Fe3Pt6Ni2Ag [C2/m] (+2.4% biaxial strain in the (010) plane, other dimensions held) was studied in GGA-PBE (remark: doubtful), where its E(ε) − E(0) equals 21.48 meV per atom.
Within optB88-vdW, orthorhombic ordered In0.5Ga0.5P0.5Sb0.5 [Pmm2] (+0.8% biaxial strain parallel to (010)) is found to have a calculated E_g of 0.00 eV.
Within GGA-PBE, InAlO3 [Cm] (-0.75% uniaxial strain along [001]) is found to have a longest Al bond length in the first coordination shell of 2.052 Å and a mean transverse strain ε_trans of 0.300 %.
monoclinic ordered WS1.5Se0.5 [Cm] (-1% biaxial strain parallel to (100)) was studied in PBE0 (remark: doubtful: it includes the strain energy of another functional's geometry), where its E(ε) − E(0) equals 4.361 meV per atom.